First-principles data

PBEsol gives aluminum replacing silicon (AlSi) (site 2 of 3) in β′-Mg9Si5 (1-in-10 replacement) a N(E) within ~0.4 eV of EF of 0.217 states/eV per atom.

HSE06 predicts that arsenic replacing tellurium (AsTe) in Cu2ZnSnSe3Te (space group #8) (1-in-4 replacement) has a N(E) within ~0.4 eV of EF of 0.185 states/eV per atom.